First-principles data

- Ba2 Cl2 F1 H1 in P-4m2: PBE energy of mixing ΔE_mix (reference states: BaFCl and BaHCl, both in space group P4/nmm) 0.586 meV/atom